Computed values

Zn3S2Se (space group I-4m2), neutral O interstitial, 30-atom cell, from the pure elements | GAM | defect formation energy 0.22 eV
Fe3Co4 (space group I4/mmm), neutral Co-on-Fe antisite (site 1 of 2), 35-atom cell, Fe-rich | MS-B86bl (remark: doubtful: it includes the strain energy of another functional's geometry) | defect formation energy 0.85 eV
SnGe2SiSe8 (space group P-4), neutral interstitial Sn, 48-atom cell, from the pure elements | r²SCAN+D3(BJ)-ATM | defect formation energy 1.04 eV
Ba2AuP (space group R-3m), neutral vacancy on the P sublattice, 28-atom cell, from the pure elements | LDA (remark: doubtful: it includes the strain energy of another functional's geometry) | defect formation energy 1.71 eV
NiSnTe4 (space group P2/m), neutral vacancy on the Te sublattice (next to 2 Ni), 24-atom cell, from the pure elements | GAM (remark: doubtful: it includes the strain energy of another functional's geometry) | defect formation energy -0.65 eV
K2Pd3Se4 (space group Fddd), neutral K vacancy, 36-atom cell, from the pure elements | r²SCAN+D3(BJ)-ATM | defect formation energy 3.02 eV
Pt2CuZn (space group R-3m), neutral vacancy on the Pt sublattice, 36-atom cell, from the pure elements | r²SCAN+SOC (remark: doubtful: it includes the strain energy of another functional's geometry) | defect formation energy 1.53 eV
IrAu2Zn5 (space group C2/m), neutral B interstitial, 32-atom cell, from the pure elements | HSE06 (remark: doubtful: it includes the strain energy of another functional's geometry) | defect formation energy 1.44 eV
MoFeIr6 (space group P4/mmm), neutral Fe on the Ir site (next to 2 Fe, 8 Ir and 2 Mo), 32-atom cell, from the pure elements | PET-OMat-S (machine-learned potential) (remark: not the ground state) | defect formation energy 0.36 eV
Zr4C2SbAs (space group P-6m2), neutral O interstitial, 32-atom cell, from the pure elements | LAK (remark: doubtful: it includes the strain energy of another functional's geometry) | defect formation energy -1.89 eV
ScPd14Au (space group P4/mmm), neutral vacancy on the Pd sublattice (site 3 of 5), 32-atom cell, from the pure elements | AM05 (remark: doubtful: it includes the strain energy of another functional's geometry) | defect formation energy 1.93 eV
Ag11CuSn3Sb (space group Pmm2), neutral vacancy on the Ag sublattice (site 6 of 6), 32-atom cell, from the pure elements | LDA (remark: doubtful: it includes the strain energy of another functional's geometry) | defect formation energy 0.92 eV